First-principles data

Calculations on the C interstitial (C_i) in silicon (Si) (charge -1, spin 1/2, about Cs symmetry, nucleus: Si with 4 Si at 2.37 to 2.44 Å, 3.36 Å from the atom with the most spin) with PBEsol on HSE06 geometries yield a net spin on the atom (in its Voronoi cell) of 0.035 electrons.